Simulation summary

HfO₂(1̄11) (monoclinic, fluorinated surface, 18.3 F/nm²), ligand transfer F* + In(CH3)3 → CH3* + InF(CH3)2, which hands CH3 to a top Hf atom (originally bonded to 5 F and 3 O), 1.31 nm² slab cell / RPBE//r²SCAN+rVV10 (remark: r2SCAN+rVV10 missed its lab check on barriers; a barrierless path may exist; a lower path may exist; the starting site has a lower form; the surface is metastable, as it has a lower form) / E(TS) − E(adsorbed state): 0.77 eV / TS energy relative to separated reactants: 1.07 eV / ETS − E_products(ads): 1.60 eV
Si(100)-(2×1):F with one F per dimer atom, etch step (*Si)2(*SiF)SiF → the surface without it + SiF2(g) (SiF2 leaving, with its neighbour's F; doped with As; As in place of a subsurface Si, two bonds from the site), A_cell = 1.18 nm² / RPBE//r²SCAN+rVV10 (remark: r2SCAN+rVV10 missed its lab check on barriers; a state is metallic, and so sensitive to the k-mesh; for the first to leave a perfect terrace; for very heavy doping, and the dopant's effect is uncertain by about 0.1 eV; the saddle may be that of another motion) / energy barrier: 3.28 eV / reverse activation energy from an intermediate: 0.87 eV / overall energy barrier (largest increase from any state to a subsequent one, including desorption): 3.28 eV
otherwise clean GaP(001)(2×4) terminated by heterodimers, reaction PH3(g) + Cl* → PH2* + HCl(g) (exchange with a surface group; the molecule's H atom bonds to the surface group's Cl atom, and the rest of the molecule stays on the surface) at a surface Ga atom, one P neighbour carrying H, 2.36 nm² slab cell / r²SCAN+rVV10 (remark: not checked against measurements; a lower path may exist; the barrier may be largely the molecule's release from another site) / E_act (adsorbed reactants → TS): 1.27 eV / ETS relative to the separated reactants: 0.52 eV / transition-state energy relative to the adsorbed products: 0.11 eV / overall energy barrier including desorption (largest rise from any state to a subsequent one): 1.41 eV
clean (110)-oriented GaAs surface, reaction AsH3(g) → AsH2* + H* (dissociative adsorption; AsH2 goes to the Ga atom and H to the Bi atom) at two bonded surface atoms (bare Ga and bare Bi), in-plane supercell area 1.35 nm² / HSE06-D3(BJ)//r²SCAN+rVV10 (remark: r2SCAN+rVV10 missed its lab check on barriers) / barrier height referenced to the adsorbed state: 1.13 eV / transition state energy with respect to the isolated reactants: 0.29 eV / activation energy of the reverse reaction: 0.53 eV
clean GaN(101̄0) apart from one Al atom occupying the nearest like top-layer site not bonded to the site, reaction NH3(g) + CH3* → NH2* + CH4(g) (exchange with a surface group; the molecule's H atom bonds to the surface group's C atom, and the rest of the molecule stays on the surface) at a surface Ga atom, neighbouring N atom carrying H, lateral cell area 1.32 nm² / HSE06-D3(BJ)//r²SCAN+rVV10 (remark: not checked against measurements) / barrier height referenced to the adsorbed state: 1.63 eV / transition state energy with respect to the isolated reactants: -0.39 eV / barrier for the back reaction of the adsorbed products: 0.24 eV
non-crystalline SiO₂ bearing 4.1 surface OH groups per nm², reaction (O)2ZrCl2* + H2O → (O)2ZrCl(OH)* + HCl (co-reactant's ligand exchange; following O-H* + ZrCl4 → O-ZrCl3* + HCl and then O-H* + O-ZrCl3* → (O)2ZrCl2* + HCl; the grafted Zr is bonded to two O and one OH of the surface), A_cell = 1.45 nm² / rev-vdW-DF2//r²SCAN+rVV10 (remark: r2SCAN+rVV10 missed its lab check on barriers; one patch of a glass that a learned potential made) / E_act (adsorbed reactants → TS): 0.87 eV / ETS relative to the separated reactants: -0.14 eV / transition-state energy relative to the adsorbed products: 0.01 eV / overall energy barrier including desorption (largest rise from any state to a subsequent one): 1.38 eV
H/Ge(001)-(2×1), H-covered everywhere but the reaction site, reaction PHC(CH3)3* → PH2* + CH2C(CH3)2(g) (β-hydride elimination; the group's β H atom goes to the P atom that bore the alkyl) at the two atoms of one dimer (Ge-PHC(CH3)3 and Ge-H), in-plane supercell area 2.56 nm² / r²SCAN+rVV10 (remark: not checked against measurements; a lower path may exist; its electronic state is in doubt) / activation barrier: 2.57 eV / barrier for the back reaction of the adsorbed products: 1.52 eV
clean Ge(001)-2×1, reaction AsH2C(CH3)3(g) → AsHC(CH3)3* + H* (dissociative adsorption; AsHC(CH3)3 goes to the Ge atom and H to the Sn atom) at neighbouring atoms of two dimers in one row (bare Ge and bare Sn), 2.56 nm² cell / rev-vdW-DF2//r²SCAN+rVV10 (remark: r2SCAN+rVV10 missed its lab check on barriers) / barrier height referenced to the adsorbed state: 0.72 eV / transition state energy with respect to the isolated reactants: -0.27 eV / activation energy of the reverse reaction: 0.64 eV
amorphous LaAlO3, reaction Al-O + NH3 → Al-NH2 + H-O of one molecule with one Al-O bond, at one 1.81 Å bond picked as typical, with the attacked Al bonded to 4 O, and the leaving O to 2 Al and 2 La at angles of 94°, 97° and 158° to the bond / rev-vdW-DF2 on r²SCAN+rVV10 geometries (remark: barely checked against measurements; a learned potential made the glass; other bonds change too; probably about 0.2 eV too low, to judge by coupled cluster on molecules; the search is unsure in glasses with a metal; includes the molecule's move from another atom, where it may react more easily; the attacked bond doesn't fully break) / reaction barrier measured from the molecule's most stable state beside the bond: 1.61 eV
(110)-oriented MgF₂ surface, ligand transfer F* + SiCl(CH3)3 → Cl* + SiF(CH3)3, which hands Cl to a top Mg atom (originally bonded to 5 F), 1.58 nm² slab cell / RPBE//r²SCAN+rVV10 (remark: r2SCAN+rVV10 missed its lab check on barriers) / E(TS) − E(adsorbed state): 1.00 eV / TS energy relative to separated reactants: 1.01 eV / ETS − E_products(ads): 0.43 eV
fully H-passivated 4H-SiC(0001̄) surface, with one H bonded to every outermost C atom, etch step (*Si)2CH2 → the surface without it + CH2(g) (CH2 leaving; once the site has reacted with 1 H2), 0.98 nm² slab cell / ωB97M-V//r²SCAN+rVV10 (remark: r2SCAN+rVV10 missed its lab check on barriers; a spin crossing wasn't calculated; no saddle was found; on the hexagonally stacked one of this polytype's two terraces) / activation barrier: 4.99 eV
δ-ZnCl2(100), ligand transfer Cl* + Sn(acac)2 → acac* + SnCl(acac), which hands acac to a top Zn atom (originally bonded to 4 Cl), 1.82 nm² cell / r²SCAN+rVV10 (remark: this method missed its lab check on barriers; a lower path may exist; no saddle was found) / E(TS) − E(adsorbed state): 1.09 eV
hydroxylated hexagonal La2O3(0001), with 10.0 OH per nm², reaction O-ZrCl3* + H2O → O-ZrCl2(OH)* + HCl (co-reactant's ligand exchange; following O-H* + ZrCl4 → O-ZrCl3* + HCl; the grafted Zr is bonded to one O and two OH of the surface), 1.20 nm² cell / r²SCAN+rVV10 (remark: this method missed its lab check on barriers; the barrier may be largely the molecule's release from another site) / barrier height referenced to the adsorbed state: 1.10 eV / transition state energy with respect to the isolated reactants: 0.13 eV / reverse activation energy from an intermediate: 0.20 eV / overall energy barrier including desorption (largest rise from any state to a later one): 1.59 eV
β-Si₃N₄(0001) terminated with 6.0 NH₂ and 6.0 NH groups per nm², reaction N-H* + N-Mg(C5H5)* → (N)2Mg* + CpH (later ligand exchange; following N-H* + MgCp2 → N-Mg(C5H5)* + CpH; the grafted Mg is bonded to one N and two NH2 of the surface), A_cell = 1.50 nm² / r²SCAN+rVV10 (remark: this method missed its lab check on barriers) / activation energy: 1.52 eV / transition-state energy relative to the adsorbed products: 0.26 eV / overall energy barrier including desorption (largest rise from any state to a subsequent one): 1.90 eV
clean (110) facet of InAs, etch step *InCl + HCl(g) → *InCl-Cl + H (on 1 As), where Cl is shared with In (HCl splitting its H-Cl bond; once the site has reacted with 1 HCl), A_cell = 1.57 nm² / RPBE//r²SCAN+rVV10 (remark: not checked against measurements; a barrierless path may exist; the molecule first splits at other atoms) / activation energy, Ea, relative to an intermediate: 0.58 eV / barrier height relative to the separated reactants: 0.01 eV / reverse activation energy from an intermediate: 0.49 eV
silicon-rich amorphous SiN:H network in which H makes up 13% of the atoms (Si₅₂N₅₆H₁₆ cell), reaction Si-H + NH3 → Si-NH2 + H2 of one molecule with one Si-H bond, averaged over 3 representative bonds / r²SCAN+rVV10 (remark: barely checked against measurements; the glass is a bond-switching model; probably about 0.2 eV too low, to judge by coupled cluster on molecules; at some sites a higher saddle may lie on the way; at some sites it includes the molecule's move from another atom, where it may react more easily) / reaction barrier measured from the molecule's most stable state beside the bond: 1.43 eV
hydroxylated α-Al₂O₃(0001) slab carrying 15.3 bridging OH groups per square nanometre, reaction O-H* + TiBr4 → O-TiBr3* + HBr (first ligand exchange), A_cell = 1.37 nm² / r²SCAN+rVV10 (remark: this method missed its lab check on barriers) / E_act (adsorbed reactants → TS): 1.00 eV / ETS relative to the separated reactants: -0.28 eV / reverse barrier (from the adsorbed state): 1.24 eV / overall energy barrier including desorption (largest rise from any state to a subsequent one): 1.00 eV
ZnSnO₃ in the amorphous state, reaction Sn-O + NH3 → Sn-NH2 + H-O of one molecule with one Sn-O bond, single site picked for low TS energy, d(Sn–O) = 1.96 Å, attacked Sn coordination 5 O, leaving O coordination 1 Sn + 2 Zn, angles to the bond at that O = 110°, 112° / r²SCAN on r²SCAN+rVV10 geometries (remark: barely checked against measurements; a learned potential made the glass; other bonds change too; probably about 0.2 eV too low, to judge by coupled cluster on molecules; the search is unsure in glasses with a metal; the attacked bond doesn't fully break; a higher saddle may lie on the way) / reaction barrier measured from the molecule's most stable state beside the bond: 0.54 eV
surface-fluorinated wurtzite ZnO(101̄0), θ(F) = 11.9 nm⁻², ligand transfer F* + CH3OH → OCH3* + HF, which hands OCH3 to a top Zn atom (originally bonded to 4 F and 1 O), 1.34 nm² slab cell / RPBE//r²SCAN+rVV10 (remark: r2SCAN+rVV10 missed its lab check on barriers; a higher saddle may lie on the way; the surface is metastable, as it has a lower form) / E(TS) − E(adsorbed state): 0.26 eV / TS energy relative to separated reactants: 0.28 eV / ETS − E_products(ads): 0.05 eV / overall barrier including desorption (largest rise from any state to a later one): 0.28 eV
(100)-oriented HfF₄ surface, ligand transfer F* + TiCl4 → Cl* + TiFCl3, which hands Cl to a top Hf atom (originally bonded to 6 F; already with 2 Cl in place of as many F), 1.52 nm² slab cell / RPBE//r²SCAN+rVV10 (remark: r2SCAN+rVV10 missed its lab check on barriers; a higher saddle may lie on the way; other bonds change too; the barrier may be largely the molecule's release from another site; the saddle may be that of another motion) / E(TS) − E(adsorbed state): 0.34 eV / TS energy relative to separated reactants: 1.42 eV / ETS − E_products(ads): 0.24 eV / overall barrier including desorption (largest rise from any state to a later one): 1.42 eV
adsorbate-free GaAs(111)A in its (2×2) phase, reaction AsH3(g) → AsH2* + H* (dissociative adsorption; AsH2 goes to the Ga atom and H to the As atom) at two bonded surface atoms (bare Ga and bare As), in-plane supercell area 1.66 nm² / rev-vdW-DF2//r²SCAN+rVV10 (remark: r2SCAN+rVV10 missed its lab check on barriers) / barrier height referenced to the adsorbed state: 1.05 eV / transition state energy with respect to the isolated reactants: 0.74 eV / activation energy of the reverse reaction: 1.03 eV / overall activation energy, largest rise from any state to a later one: 1.05 eV
otherwise clean GaN(11-20), reaction Cl* + H* → HCl(g) (recombinative desorption) at two bonded surface atoms (Ga-Cl and N-H), 1.14 nm² cell / ωB97M-V//r²SCAN+rVV10 (remark: r2SCAN+rVV10 missed its lab check on barriers; other bonds change too; the saddle covers only part of the step) / activation barrier: 2.08 eV / reverse activation energy from an intermediate: 2.08 eV / overall energy barrier including desorption (largest rise from any state to a later one): 2.45 eV
β-ZrF4(100) with one added ZrF4 unit, ligand transfer F* + AlCl(CH3)2 → Cl* + AlF(CH3)2, which hands Cl to the added Zr atom (originally bonded to 6 F), 1.54 nm² cell / HSE06-D3(BJ)//r²SCAN+rVV10 (remark: r2SCAN+rVV10 missed its lab check on barriers; a higher saddle may lie on the way; a lower path may exist; the saddle may be that of another motion) / E(TS) − E(adsorbed state): 0.43 eV / TS energy relative to separated reactants: -1.21 eV / ETS − E_products(ads): 0.52 eV / overall barrier including desorption (largest rise from any state to a later one): 1.89 eV
amorphous Si₂N₂O surface with 1.7 NH₂/nm², 3.4 OH/nm² and 3.4 NH/nm², etch step (*NH)2(*O)Si(OH) + HF(g) + H2O(g) → (*NH)2(*O)SiF + H2O(g) + H2O(g) (HF replacing OH, with H2O as the proton's relay), fourfold-coordinated Si, initially 1.62/1.66 Å from its O neighbors and 1.70/1.73 Å from its N neighbors, 1.62 Å bond dissociates, 1.18 nm² simulation cell / r²SCAN+rVV10 (remark: this method missed its lab check on barriers; a higher saddle may lie on the way; its edge-sharing tetrahedra may be unusually reactive; one patch of a glass that a learned potential made; one site of one small amorphous model; the saddle may be that of another motion; the surface is metastable, as it has a lower form) / E_act (adsorbed reactants → TS): 1.26 eV / barrier height relative to the separated reactants: -0.42 eV / transition-state energy relative to the adsorbed products: 0.73 eV / overall energy barrier (largest increase from any state to a subsequent one, including desorption): 1.40 eV